Calculated properties

gaseous CoCp(C2Me2), name: (2-butyne)(cyclopentadienyl)cobalt by ωB97M-V//ωB97X-D3(BJ) (remark: the singlet is spin-contaminated, so the true gap may differ much; a ground state's spin is unsure) → electronic energy of the singlet relative to the triplet 0.28 eV
gaseous MoCl3(NCMe)⁻, triplet, rearranged, anion of: (acetonitrile)trichloromolybdenum by B2GP-PLYP-D3(BJ)//ωB97X-D3(BJ) (remark: the singlet is spin-contaminated, so the true gap may differ much) → electronic energy of the singlet relative to the triplet 0.23 eV